DFT results

amorphous InGaZnO4 quenched at 270 K/ps, O atom (bonded to 2 In and 1 Zn at 1.88 to 2.10 Å), defect-free, melt-quenched sample 8 by r²SCAN with semicore states (remark: such values missed their lab check; a learned potential made the glass) -> quadrupole coupling C_Q of ¹⁷O 4.34 MHz